{"formula": "amorphous InGaZnO_x (In/Ga/Zn molar ratio 5/1/6)", "case": "Zn atom (bonded to 4 O at 1.92 to 2.08 Å) (the lower in coupling of 2 such), pristine, quenched model 3", "xc": "r2SCAN with semicore states", "remark": "such values missed their lab check; a learned potential made the glass", "quadrupole coupling C_Q of ⁶⁷Zn [MHz]": 17.1}
{"formula": "amorphous InGaZnO_x (In/Ga/Zn molar ratio 1/3/2)", "case": "Zn atom (bonded to 4 O at 1.89 to 2.07 Å), pristine, quenched model 2", "xc": "r2SCAN with semicore states", "remark": "such values missed their lab check; a learned potential made the glass", "quadrupole coupling C_Q of ⁶⁷Zn [MHz]": 21.5}
{"formula": "amorphous InGaZnO_x (In/Ga/Zn molar ratio 1/3/6)", "case": "Zn atom (bonded to 4 O; 3.03 Å from the defect) at interstitial H (charge -1; as H on metal; nearest metals Zn at 1.6 Å, Ga at 2.4 Å, Zn at 2.8 Å, Zn at 2.9 Å and Zn at 3.0 Å)", "xc": "r2SCAN", "remark": "such values missed their lab check; a learned potential made the glass; usually not the lowest form at this charge", "quadrupole coupling C_Q of ⁶⁷Zn [MHz]": 45.6, "field-gradient asymmetry η": 0.24}
{"formula": "amorphous InGaZnO_x (In/Ga/Zn molar ratio 3/1/2)", "case": "Zn atom (bonded to 4 O at 1.90 to 2.06 Å), pristine, quenched model 4", "xc": "HSE06 on r2SCAN geometries", "remark": "such values missed their lab check; a learned potential made the glass", "quadrupole coupling C_Q of ⁶⁷Zn [MHz]": 34.1}
{"formula": "amorphous InGaZnO4 of low density (5.53 g/cm³)", "case": "Zn atom (bonded to 4 O at 1.93 to 2.07 Å) (the higher in coupling of 2 such), defect-free, quenched sample 7", "xc": "r2SCAN with semicore states", "remark": "such values missed their lab check; a learned potential made the glass", "quadrupole coupling C_Q of ⁶⁷Zn [MHz]": 21.2}
{"formula": "amorphous InZnO_x (In/Zn = 1/5)", "case": "Zn atom (neighbours O at 1.92, 2.05 and 2.05 Å; H at 1.66 Å; nearest metal Zn at 2.72 Å; 1.66 Å from the defect) at an O vacancy holding one H (charge -1; as H on metal; the missing O was bonded to 1 In and 3 Zn; nearest metals Zn at 1.8 Å, Zn at 2.2 Å, In at 2.3 Å, Zn at 2.5 Å and Zn at 3.1 Å)", "xc": "LAK on r2SCAN geometries", "remark": "such values missed their lab check; a learned potential made the glass; it may ionize in a larger cell; metals trap two of the electrons, and in HSE06 such forms are almost never as stable as charge +1", "quadrupole coupling C_Q of ⁶⁷Zn [MHz]": -12.4, "field-gradient asymmetry η": 0.76}
{"formula": "amorphous InGaZnO_x (In/Ga/Zn molar ratio 1/1/2)", "case": "Zn atom (bonded to 4 O; 3.08 Å from the defect) at interstitial H (charge -1; as a hydroxyl; nearest metals Zn at 2.4 Å, Zn at 2.5 Å, Zn at 2.6 Å, In at 2.8 Å and Zn at 3.1 Å)", "xc": "r2SCAN", "remark": "such values missed their lab check; a learned potential made the glass; it may ionize in a larger cell; metals trap two of the electrons, and in HSE06 such forms are almost never as stable as charge +1", "quadrupole coupling C_Q of ⁶⁷Zn [MHz]": 14.7, "field-gradient asymmetry η": 0.23}
{"formula": "amorphous GaZnO_x (Ga/Zn = 2/1)", "case": "Zn atom (bonded to 4 O at 1.94 to 2.03 Å), pristine, quenched model 2", "xc": "r2SCAN with semicore states", "remark": "such values missed their lab check; a learned potential made the glass", "quadrupole coupling C_Q of ⁶⁷Zn [MHz]": 29.4}
{"formula": "amorphous InGaZnO_x (In/Ga/Zn molar ratio 1/1/4)", "case": "Zn atom (bonded to 4 O; 2.64 Å from the defect) at interstitial H (charge +1; as a hydroxyl; nearest metals Zn at 2.3 Å, Zn at 2.4 Å, Zn at 2.4 Å, In at 2.5 Å and Zn at 2.6 Å)", "xc": "r2SCAN", "remark": "such values missed their lab check; a learned potential made the glass; includes a lasting rearrangement of the glass", "quadrupole coupling C_Q of ⁶⁷Zn [MHz]": 27.2, "field-gradient asymmetry η": 0.72}
{"formula": "amorphous InZnO_x (In/Zn = 1/2)", "case": "Zn atom (bonded to 4 O; 3.60 Å from the defect) at an O vacancy holding two H (charge 0; as two H on metals; the missing O was bonded to 4 In; nearest metals In at 2.3 Å, In at 2.6 Å, In at 2.6 Å, In at 2.8 Å and Zn at 3.0 Å)", "xc": "LAK on r2SCAN geometries", "remark": "such values missed their lab check; a learned potential made the glass", "quadrupole coupling C_Q of ⁶⁷Zn [MHz]": 34.0}
{"formula": "amorphous InGaZnO_x (In/Ga/Zn molar ratio 4/2/3)", "case": "Zn atom (bonded to 4 O; 3.79 Å from the defect) at an O vacancy holding one H (charge +1; as H on metal; the missing O was bonded to 2 In and 2 Zn; nearest metals Zn at 1.8 Å, Zn at 1.9 Å, In at 2.0 Å, In at 2.6 Å and In at 3.7 Å)", "xc": "HSE06 on r2SCAN geometries", "remark": "such values missed their lab check; a learned potential made the glass", "quadrupole coupling C_Q of ⁶⁷Zn [MHz]": 34.9}
{"formula": "amorphous InGaZnO_x (In/Ga/Zn molar ratio 2/2/1)", "case": "Zn atom (bonded to 4 O; 3.45 Å from the defect) at interstitial H (charge -1; as a hydroxyl; nearest metals Ga at 2.4 Å, In at 2.6 Å, In at 2.7 Å, In at 3.2 Å and In at 3.2 Å)", "xc": "LAK on r2SCAN geometries", "remark": "such values missed their lab check; a learned potential made the glass; metals trap two of the electrons, and in HSE06 such forms are almost never as stable as charge +1; includes a lasting rearrangement of the glass", "quadrupole coupling C_Q of ⁶⁷Zn [MHz]": -15.0}
{"formula": "amorphous InGaZnO_x (In/Ga/Zn molar ratio 1/2/1)", "case": "Zn atom (bonded to 4 O; to 5 O without the defect; 3.82 Å from the defect) at interstitial H (charge +1; as a hydroxyl; nearest metals Ga at 2.4 Å, Ga at 2.4 Å, Zn at 2.4 Å, Ga at 2.7 Å and Zn at 2.8 Å)", "xc": "r2SCAN", "remark": "such values missed their lab check; a learned potential made the glass", "quadrupole coupling C_Q of ⁶⁷Zn [MHz]": 23.5, "field-gradient asymmetry η": 0.47}
{"formula": "amorphous In-Zn oxide (In:Zn = 2:1)", "case": "Zn atom (bonded to 4 O; 2.33 Å from the defect) at interstitial H (charge -1; as a hydroxyl; nearest metals In at 2.3 Å, Zn at 2.3 Å, In at 2.4 Å, In at 2.5 Å and In at 2.9 Å)", "xc": "LAK on r2SCAN geometries", "remark": "such values missed their lab check; a learned potential made the glass; it may ionize in a larger cell; metals trap two of the electrons, and in HSE06 such forms are almost never as stable as charge +1; includes a lasting rearrangement of the glass", "quadrupole coupling C_Q of ⁶⁷Zn [MHz]": 18.0}
{"formula": "amorphous GaZnO_x (Ga/Zn = 1/5)", "case": "Zn atom (bonded to 4 O at 1.90 to 2.02 Å), pristine, quenched model 2", "xc": "r2SCAN with semicore states", "remark": "such values missed their lab check; a learned potential made the glass", "quadrupole coupling C_Q of ⁶⁷Zn [MHz]": -13.9}
{"formula": "amorphous In-Ga-Zn oxide (In:Ga:Zn = 2:1:3)", "case": "Zn atom (bonded to 4 O at 2.01 to 2.02 Å), defect-free, quenched sample 1", "xc": "HSE06 on r2SCAN geometries", "remark": "such values missed their lab check; a learned potential made the glass", "quadrupole coupling C_Q of ⁶⁷Zn [MHz]": -16.3}
{"formula": "amorphous GaZnO_x (Ga/Zn = 1/1)", "case": "Zn atom (bonded to 4 O; to 5 O without the defect; 2.90 Å from the defect) at an O vacancy holding two H (charge +2; as one H on metal and a hydroxyl; the missing O was bonded to 2 Ga and 2 Zn; nearest metals Ga at 1.8 Å, Zn at 2.6 Å, Zn at 2.9 Å, Ga at 3.0 Å and Zn at 3.1 Å)", "xc": "HSE06 on r2SCAN geometries", "remark": "such values missed their lab check; a learned potential made the glass; the sign means little, as η is near 1", "quadrupole coupling C_Q of ⁶⁷Zn [MHz]": -15.7}
{"formula": "amorphous In-Zn oxide (In:Zn = 1:3)", "case": "Zn atom (bonded to 4 O; 2.60 Å from the defect) at interstitial H (charge -1; as H on metal; nearest metals Zn at 1.7 Å, Zn at 1.7 Å, Zn at 2.6 Å, Zn at 2.6 Å and Zn at 2.7 Å)", "xc": "HSE06 on r2SCAN geometries", "remark": "such values missed their lab check; a learned potential made the glass; usually not the lowest form at this charge; the sign means little, as η is near 1", "quadrupole coupling C_Q of ⁶⁷Zn [MHz]": -19.3}
{"formula": "amorphous InGaZnO_x (In/Ga/Zn molar ratio 2/1/1)", "case": "Zn atom (bonded to 4 O at 1.95 to 2.26 Å), pristine, quenched model 3", "xc": "r2SCAN", "remark": "such values missed their lab check; a learned potential made the glass", "quadrupole coupling C_Q of ⁶⁷Zn [MHz]": 22.7, "field-gradient asymmetry η": 0.15}
{"formula": "amorphous In-Ga-Zn oxide (In:Ga:Zn = 3:2:1)", "case": "Zn atom (bonded to 5 O; 3.48 Å from the defect) at an O vacancy (charge 0; the missing O was bonded to 3 In and 1 Ga; nearest metals In at 1.4 Å, Ga at 2.1 Å, In at 2.3 Å, In at 2.6 Å and Zn at 3.3 Å)", "xc": "r2SCAN", "remark": "such values missed their lab check; a learned potential made the glass; it may ionize in a larger cell", "quadrupole coupling C_Q of ⁶⁷Zn [MHz]": 18.2, "field-gradient asymmetry η": 0.40}
{"formula": "amorphous GaZnO_x (Ga/Zn = 1/2)", "case": "Zn atom (bonded to 4 O; 3.40 Å from the defect) at an O vacancy holding two H (charge +2; as one H on metal and a hydroxyl; the missing O was bonded to 1 Ga and 3 Zn; nearest metals Ga at 1.9 Å, Zn at 1.9 Å, Zn at 2.1 Å, Zn at 2.8 Å and Zn at 3.3 Å)", "xc": "r2SCAN", "remark": "such values missed their lab check; a learned potential made the glass", "quadrupole coupling C_Q of ⁶⁷Zn [MHz]": -14.0, "field-gradient asymmetry η": 0.87}
{"formula": "amorphous InGaZnO_x (In/Ga/Zn molar ratio 3/1/1)", "case": "Zn atom (bonded to 5 O; to 4 O without the defect; 3.63 Å from the defect) at an O vacancy (charge 0; the missing O was bonded to 3 In and 1 Ga; nearest metals Ga at 1.6 Å, In at 1.8 Å, In at 2.4 Å, In at 2.7 Å and In at 3.4 Å)", "xc": "HSE06 on r2SCAN geometries", "remark": "such values missed their lab check; a learned potential made the glass", "quadrupole coupling C_Q of ⁶⁷Zn [MHz]": 25.6}
{"formula": "amorphous InZnO_x (In/Zn = 5/1)", "case": "Zn atom (bonded to 5 O; 2.52 Å from the defect) at interstitial H (charge -1; as a hydroxyl; nearest metals Zn at 2.5 Å, In at 2.6 Å, In at 2.8 Å, In at 2.9 Å and In at 2.9 Å)", "xc": "r2SCAN", "remark": "such values missed their lab check; a learned potential made the glass; it may ionize in a larger cell; metals trap two of the electrons, and in HSE06 such forms are almost never as stable as charge +1; includes a lasting rearrangement of the glass; the sign means little, as η is near 1", "quadrupole coupling C_Q of ⁶⁷Zn [MHz]": -12.9, "field-gradient asymmetry η": 0.98}
{"formula": "amorphous InGaZnO_x (In/Ga/Zn molar ratio 10/1/1)", "case": "Zn atom (bonded to 4 O; 3.35 Å from the defect) at an O vacancy (charge 0; the missing O was bonded to 3 In; nearest metals In at 2.0 Å, In at 2.1 Å, In at 2.3 Å, In at 2.9 Å and Zn at 3.2 Å)", "xc": "r2SCAN", "remark": "such values missed their lab check; a learned potential made the glass; it may ionize in a larger cell", "quadrupole coupling C_Q of ⁶⁷Zn [MHz]": 26.6, "field-gradient asymmetry η": 0.12}